Calculated properties

formula & symmetry & theory & remark & highest-frequency Γ mode without LO–TO splitting [1/cm] \\
\hline
CuTh$_{2}$ & I4/mcm, tetragonal & MACE-MPA-0 (machine-learned potential) & without LO-TO splitting & 146 \\
Gd$_{2}$In$_{2}$LiZn & P$\bar{6}$m2, hexagonal & PET-OMat-S (machine-learned potential) & without LO-TO splitting & 374 \\
CGa$_{2}$S & P3m1, trigonal & LDA & without LO-TO splitting & 641 \\
AlIn$_{2}$O$_{6}$Sc & R3, rhombohedral & SevenNet-l3i5 (machine-learned potential) & without LO-TO splitting & 617 \\